Computed values

| compound | symmetry | method | DOS within ~0.4 eV of E_F [states/eV per atom] |
|---|---|---|---|
| monoclinic Y6SbAs3Se2 | No. 5 | r2SCAN+SOC | 0.287 |